Computed values

When the reaction Ge-Se + HF → Ge-F + H-Se of one molecule with one Ge-Se bond in GeSe (amorphous) (at one 2.37 Å bond picked as typical, with the attacked Ge bonded to 2 Se and 2 Ge, and the leaving Se to 2 Ge at an angle of 107° to the bond, with the molecule beside it, before it reacts) is calculated with r2SCAN+rVV10 (remark: a learned potential made the glass; other bonds change too), the Bader charge of the attacked Ge is 0.51 e, the Bader charge of the leaving Se is -0.68 e, the Bader charge of the molecule's F is -0.82 e and the Bader charge of the transferred H is 0.71 e.